Computed values

| Formula | Symmetry | Functional | Remark | Calculated band gap [eV] |
|---|---|---|---|---|
| Ca$_{6}$Cl$_{2}$IN$_{3}$ | P$\bar{3}$m1, no. 164 | HSE06 hybrid DFT | - | 3.3 |
| Mg16ZnAl12 | I-43m | r2SCAN meta-GGA | - | 0.0 |
| N$_{3}$Sr$_{2}$U | Fddd, no. 70 | r2SCAN meta-GGA | - | 0.7 |
| SrIn2Se4 | I422 | r2SCAN+rVV10 | - | 2.2 |
| RbAgFe2Cl8 | C2/m | r2SCAN+U+rVV10 | - | 1.8 |
| FrO$_{8}$P$_{2}$Ta | C2/m, no. 12 | HSE06 hybrid DFT | - | 5.1 |
| Sr3CaV4O12 | Cm | HSE06 hybrid DFT | - | 2.0 |
| Br$_{6}$InSmSr | P$\bar{3}$1c, no. 163 | HSE06 hybrid DFT | 4f levels left out | 3.7 |